Calculated properties

1. amorphous InGaZnO4 quenched at 3 K/ps, O atom (of a hydroxyl; neighbours Ga at 1.95 Å (which has 5 O), In at 2.14 Å (6 O); H at 0.982 Å; 0.98 Å from the defect) at interstitial H (charge +1; as a hydroxyl; nearest metals Ga at 2.3 Å, Ga at 2.7 Å, In at 2.8 Å, Zn at 2.9 Å and In at 3.0 Å): LAK with a full core hole on r2SCAN geometries (remark: such values missed their lab check; a learned potential made the glass; includes a lasting rearrangement of the glass) defect-induced shift of the same atom's O K-edge onset 1.89 eV, change in oxygen K-edge X-ray absorption centroid energy from that of the same atom without the defect 1.31 eV